Computed values

Al₅C₃N (0001) [P6₃/mmc] with a FeNi (101) [P4/mmm] overlayer; r2SCAN+rVV10 (remark: this method failed a lab check: work of separation); work of separation W_sep 1.92 J/m^2
Pmmn Cu3Al(100) on Fm-3m PbSe(111); r2SCAN+rVV10; smallest cross-interface atomic separation 2.77 Å; potential step due to the interface dipole 0.90 eV
LaNbO₄ (221̄) [C2/c] with a Co₂MnSi (111) [Fm3̄m] overlayer; r2SCAN+rVV10; smallest cross-interface atomic separation 1.93 Å; potential step due to the interface dipole 0.46 eV
FeZr/a-HfO₂; r2SCAN with HSE06 band edges (remark: a learned potential made the glass; doubtful); φ_Bp 4.312 eV
Y₃Si₅/Si (110) interface, with In segregated at the interface; r2SCAN with HSE06 band edges (remark: this method failed its lab check); φ_Bn 0.51 eV; φ_Bp 0.61 eV
Rh2Si on Si(111), with segregated S; r2SCAN with HSE06 band edges (remark: this method failed its lab check); φ_Bn 0.47 eV; φ_Bp 0.65 eV
1L-PtSeTe/1L-In2Se3-oct; r2SCAN+rVV10 (remark: unreliable, as it has next to no gap); E_bind 14.78 meV Å⁻²; d_int 3.532 Å; interface dipole barrier -0.406 eV
ZnGa₂O₄ (100) [Fd3̄m] with a SrNb₄O₆ (001) [P4/mmm] overlayer; r2SCAN+rVV10; smallest cross-interface atomic separation 2.44 Å; potential step due to the interface dipole -5.05 eV
YIr/ZnS (110) interface; r2SCAN with HSE06 band edges (remark: this method failed its lab check); φ_Bn 0.86 eV; φ_Bp 2.50 eV
Tl (0001) on an YF₃ (010) (β-YF3 type) substrate; r2SCAN+rVV10 (remark: this method failed a lab check: a work of adhesion's change between two substrates); work of separation W_sep 0.27 J/m^2; work of adhesion W_ad (at most 2γ_metal) 0.27 J/m^2; contact angle θ 115 degrees
a-Be₂Y₂O₅/GaN; r2SCAN (remark: a learned potential made the glass); dielectric layer mass density 4.353 g cm⁻³; high-frequency dielectric constant of the insulator 3.491
W (111) [Im3̄m] with an In (101) [I4/mmm] overlayer; r2SCAN+rVV10; work of separation W_sep 3.15 J/m^2; smallest cross-interface atomic separation 2.83 Å; work function of the film minus that of the substrate -0.31 eV
Sn (110) [I4₁/amd] with a Rh (111) [Fm3̄m] overlayer; r2SCAN+rVV10; work of separation W_sep 3.26 J/m^2; smallest cross-interface atomic separation 2.55 Å; work function of the film minus that of the substrate 0.60 eV
PdAs₂ (100) [Pa3̄] with a NbN (100) [Fm3̄m] overlayer; r2SCAN+rVV10; work of separation W_sep 1.74 J/m^2; smallest cross-interface atomic separation 2.67 Å; work function of the film minus that of the substrate -1.94 eV
MoO₂ (101) [P4₂/mnm] with a ScAl₃N₄ (010) [Cm] overlayer; r2SCAN+rVV10 (remark: an idealized interface; this method failed its lab check); inverse interfacial capacitance density at fixed ionic positions 0.0 m²/F; interface contribution to EOT (frozen ions) 0.0 Å
Ni (111) on an Al₂O₃ (100) (β-gallia structure) substrate; r2SCAN+rVV10 (remark: this method failed a lab check: a work of adhesion's change between two substrates); work of separation W_sep 0.82 J/m^2; work of adhesion W_ad (at most 2γ_metal) 0.82 J/m^2; contact angle θ 132 degrees [measured: Ni on Al2O3: work of adhesion = 0.435 J/m² (polycrystal, solid metal, sintered at 1000 C in H2)]
Pb(111) on HfGeO4(001) (scheelite structure); r2SCAN+rVV10 with HSE06 band edges; φ_Bn 1.33 eV
SiTe₂ (0001) [P3̄m1] with a TaC (100) [Fm3̄m] overlayer; r2SCAN+rVV10; work of separation W_sep 1.07 J/m^2; smallest cross-interface atomic separation 2.92 Å; work function of the film minus that of the substrate -1.32 eV
a-Si₀.₉Al₀.₁N₁.₃/4H-SiC; r2SCAN with hybrid band edges (remark: a learned potential made the glass); valence band offset (hole barrier) 0.553 eV
P42/mnm IrO2(100) on R-3m RbPrSe2(10-14); r2SCAN+rVV10 with HSE06 band edges (remark: this method failed a lab check: a barrier's change between two metals on one substrate; 4f levels left out); φ_Bn 1.27 eV; φ_Bp 1.24 eV
LuPd (100) [Pm3̄m]/ZrGeO₄ (001) [I4₁/a]; r2SCAN+rVV10 with HSE06 band edges (remark: this method failed a lab check: a barrier's change between two metals on one substrate); φ_Bn 0.63 eV; φ_Bp 5.19 eV
I4/mcm TiSb2(110) on R3c LiTaO3(11-20); r2SCAN+rVV10 with HSE06 band edges (remark: this method failed a lab check: a barrier's change between two metals on one substrate); φ_Bn 0.72 eV; φ_Bp 4.53 eV
GeSb₂Te₄ (0001) [R3̄m] with a Ti₃O (0001) [P3̄1c] overlayer; r2SCAN+rVV10 (remark: this method failed a lab check: work of separation); work of separation W_sep 1.79 J/m^2
a-TaO₁.₈₂N₀.₄₅/Ge; dielectric-dependent PBE0 (remark: a learned potential made the glass; this method failed its lab check); computed E_g (insulator) 4.176 eV
amorphous-SiO₂/mostly crystalline HfO₂ interface with an oxide layer of Sn and Ca in a 75:25 ratio; r2SCAN with HSE06's opening (remark: a learned potential made the glass); computed slab E_g 3.555 eV
Pm-3m LaCd(100) on I41/amd NbBO4(110); r2SCAN+rVV10 (remark: this method failed a lab check: work of separation); work of separation W_sep 2.30 J/m^2
PtSb (101̄0) [P6₃/mmc] with a Nb₅Si₃ (110) [I4/mcm] overlayer; r2SCAN+rVV10; work of separation W_sep 2.90 J/m^2; smallest cross-interface atomic separation 2.34 Å; work function of the film minus that of the substrate -0.55 eV
junction between In₀.₃₁₂₅Al₀.₆₈₇₅As₀.₃₇₅Sb₀.₆₂₅ and Al₀.₃₁₂₅Ga₀.₆₈₇₅As₀.₀₆₂₅Sb₀.₉₃₇₅ grown on InAs(001); HSE06 + SOC; conduction band discontinuity ΔE_c (positive if higher in the second layer) -0.019 eV; valence band discontinuity ΔE_v (positive if higher in the first layer) -0.321 eV; computed bandgap of the first layer 1.315 eV; computed bandgap of the second layer 0.975 eV
Pnma ScAlO3(001) on P21/m HfS3(001); r2SCAN+rVV10 with HSE06 band edges; valence band discontinuity ΔE_v (positive if higher in the film) -0.38 eV; conduction band discontinuity ΔE_c (positive if higher in the film) 4.22 eV
Cr3Ga on Si(110); r2SCAN with HSE06 band edges (remark: this method failed its lab check); φ_Bn 0.57 eV; φ_Bp 0.55 eV
TbMg (100) [Pm3̄m]/FeAs₂ (101) [Pnnm]; r2SCAN+rVV10 with HSE06 band edges (remark: this method failed a lab check: a barrier's change between two metals on one substrate; 4f levels left out); φ_Bn 0.86 eV; φ_Bp 0.47 eV
Ag₂O (100) [Pn3̄m] with a Na₂PtO₂ (001) [Immm] overlayer; r2SCAN+rVV10; smallest cross-interface atomic separation 2.21 Å; potential step due to the interface dipole -1.42 eV